## reaction MoF6(g) + SiH2I2(g) → Mo(s) + SiF4(g) + 2 HF(g) + 2 I(g)
CCSD(T) with measured sublimation enthalpies results
reaction enthalpy at 298 K: -3.03 eV